Simulation summary

Within DFT-r2SCAN, trigonal Ca1 F6 V1 Zn1 in P312 (+3.6% (0001) biaxial strain) is found to have a computed energy gap of 1.40 eV.